| compound | space group | system | method | result | expt. |
|---|---|---|---|---|---|
| Ti2VNi3 | #166 | [1-100] axis strained uniaxially by -2% | vdW-DF2 | electronic DOS in a window of about ±0.2 eV centered on the Fermi energy 1.388 states/eV per atom | - |
| CsRbRhCl4Br2 | #119 | - | DFT-PBEsol | transverse sound velocity v_t of the polycrystalline aggregate 1.225 km s⁻¹; Debye temperature (elastic) 133.2 K | - |
| C20H16 | #2 | at 3 gigapascals | HLE16 | calculated minimum direct band gap 3.071 eV | - |
| Ti4CN3 | #65 | - | MS0 | volume per atom 9.7 Å³/atom | - |
| HgGeBi2 | #122 | [110] axis strained uniaxially by +1.6% | DFT-r2SCAN | cell parameter a 6.693 Å; unit cell dimension c 12.60 Å; mass density 8.138 g/cm³; avg. NN distance r_NN 2.804 Å; distance from germanium to the closest atom in its first coordination shell 2.771 Å; maximum distance from Ge to its first-shell neighbors 2.776 Å | - |
| PtFe | #166 | - | DFT (LDA) | electronic DOS in a window of about ±0.2 eV centered on the Fermi energy 0.871 states/eV per atom; average v_F 4.028 10⁵ m/s; spin polarization around the Fermi energy -53.66 %; largest local magnetic moment (spin contribution) 2.877 μB | PtFe (CuAuI type, P4/mmm): ordered moment 2.8 μB (for Fe, 300 K, ordered, moment parallel to c, neutron diffraction) |
| BaTaAs2 | #194 | - | SCAN | electronic DOS in a window of about ±0.2 eV centered on the Fermi energy 0.541 states/eV per atom | - |
| Ni2RhAl4 | R-3m | - | PET-OMat-S (machine-learned potential) | bulk elastic modulus 138 GPa | - |